First-principles data

Within HSE06, SiGe (space group Cc, No. 9) (remark: doubtful: the step to a band edge, which was taken from another method's bands, may not hold here) is found to have a calculated minimum direct band gap of 1.087 eV.
Within HSE06@PBE, Ga6In2Se5S3 (space group P3m1, No. 156) (1 GPa) is found to have a calculated minimum direct band gap of 1.480 eV.
Cu2ZnSnS4 (space group I-4) was studied in HSE06, where its calculated minimum direct band gap equals 1.346 eV.
PbSnO2 (space group R3m) (+3% biaxial strain in the (0001) plane) was studied in r2SCAN, where its calculated minimum direct band gap equals 1.741 eV.